{"compound": "MgZr3N", "space_group": "No. 47", "system": "neutral interstitial boron atom, cell size N_atoms = 30", "method": "PBEsol", "electronic DOS in a window of about ±0.4 eV centered on the Fermi energy [states/eV per atom]": 0.568}
{"compound": "Fe3Al5", "space_group": "No. 123", "system": "neutral iron vacancy (site 1 of 2), cell size N_atoms = 32", "method": "LDA", "remark": "doubtful", "electronic DOS in a window of about ±0.4 eV centered on the Fermi energy [states/eV per atom]": 0.846, "net spin magnetic moment per cell [μB]": 0.000, "maximum atom-resolved spin moment [μB]": 0.000}